Formula; System; Theory; Remark; Intensity-weighted band center in the harmonic approximation [cm⁻¹]
clean (100) face of silicon with p(2×2)-ordered buckled dimers; "band of the wag of CH2 bonded to C and N (mixed with the umbrella of CH3 bonded to C; 3 modes per cell) at the reacting site after the step Hf(NEtMe)4 → Hf(NEtMe)3* + NEtMe*, cell area 1.2 nm²"; GGA-PBEsol; the product may have lower forms; 1317